compound & space group & functional & result \\
\hline
Rb2Au2ZrTe4 & C222 & r2SCAN+rVV10 & average QTAIM atomic volume of Rb 29.1 Å3; average QTAIM atomic volume of Au 28.2 Å3; average QTAIM atomic volume of Zr 16.1 Å3; average QTAIM atomic volume of Te 42.0 Å3 \\
KBS4O12Cl4 & Cc & r²SCAN & average QTAIM atomic volume of K 20.9 Å3; average QTAIM atomic volume of B 1.1 Å3; average QTAIM atomic volume of S 5.1 Å3; average QTAIM atomic volume of Cl 31.7 Å3; average QTAIM atomic volume of O 17.8 Å3 \\
trigonal CsLiReCl$_{6}$ & P312, no. 149 & r2SCAN+rVV10 & average QTAIM atomic volume of Cs 38.5 Å3; average QTAIM atomic volume of Li 3.6 Å3; average QTAIM atomic volume of Re 13.3 Å3; average QTAIM atomic volume of Cl 30.9 Å3 \\
Co2(OH)3Cl & C2/m & r2SCAN+U & average QTAIM atomic volume of Co 9.9 Å3; average QTAIM atomic volume of O 14.4 Å3; average QTAIM atomic volume of H 2.5 Å3; average QTAIM atomic volume of Cl 27.0 Å3 \\
cubic Ba$_{2}$FeRuO$_{6}$ & Fm$\bar{3}$m, no. 225 & r2SCAN+U & average QTAIM atomic volume of Ba 20.4 Å3; average QTAIM atomic volume of Fe 7.6 Å3; average QTAIM atomic volume of Ru 9.7 Å3; average QTAIM atomic volume of O 11.8 Å3 \\
tetragonal La$_{2}$Rh$_{3}$IrGa$_{4}$ & P$\bar{4}$m2, no. 115 & r²SCAN & average QTAIM atomic volume of La 21.4 Å3; average QTAIM atomic volume of Rh 20.1 Å3; average QTAIM atomic volume of Ir 22.7 Å3; average QTAIM atomic volume of Ga 15.6 Å3 \\
tetragonal Ca$_{2}$MgGe$_{2}$ & P4/mbm, no. 127 & r²SCAN & average QTAIM atomic volume of Ca 15.0 Å3; average QTAIM atomic volume of Mg 13.4 Å3; average QTAIM atomic volume of Ge 38.4 Å3 \\
orthorhombic SrPt$_{2}$In$_{5}$ & Immm, no. 71 & r²SCAN & average QTAIM atomic volume of Sr 21.0 Å3; average QTAIM atomic volume of Pt 27.5 Å3; average QTAIM atomic volume of In 22.6 Å3 \\
Rb2B10O14(OH)4·H2O & P-1 & r²SCAN & average QTAIM atomic volume of Rb 27.1 Å3; average QTAIM atomic volume of H 1.8 Å3; average QTAIM atomic volume of B 1.4 Å3; average QTAIM atomic volume of O 16.6 Å3 \\
orthorhombic ordered Cu$_{3}$Sn$_{0.5}$Si$_{0.5}$ & Pmm2, no. 25 & r²SCAN & average QTAIM atomic volume of Cu 11.9 Å3; average QTAIM atomic volume of Sn 17.4 Å3; average QTAIM atomic volume of Si 14.2 Å3 \\
Ag3In3Ga8 & Immm & r²SCAN & average QTAIM atomic volume of Ag 19.3 Å3; average QTAIM atomic volume of In 22.7 Å3; average QTAIM atomic volume of Ga 18.5 Å3 \\
triclinic Sr$_{13}$Ca$_{2}$ & P$\bar{1}$, no. 2 & r²SCAN & average QTAIM atomic volume of Sr 51.3 Å3; average QTAIM atomic volume of Ca 76.9 Å3 \\